When tetragonal CrSnSbO6 [P4_2nm] is calculated with r2SCAN+U, the electron density of states mass is 0.35 m_e, the effective density of conduction states at 300 K is 5.1e+18 per cm³, the distance to the next conduction band of its spin is 0.96 eV, the hole mass is 15 m_e, the hole density of states mass is 13 m_e and the effective density of valence states at 300 K is 1.1e+21 per cm³.